Calculated properties

- amorphous Hf2Si2O5N2, reaction Hf-N + H2O → Hf-OH + H-N of one molecule with one Hf-N bond, at one 2.01 Å bond picked for a low transition state, with the attacked Hf bonded to 3 O and 2 N, and the leaving N to 4 Hf at angles of 96°, 103° and 151° to the bond, in the product: r2SCAN+rVV10 (remark: a learned potential made the glass; other bonds change too; the attacked bond doesn't fully break) separation between the Hf under attack and the departing N 2.16 Å, r(Hf_attacked–O_molecule) 2.13 Å, distance between the attacking molecule's oxygen and the transferring hydrogen 3.65 Å, d(N_leaving–H_transferred) 1.03 Å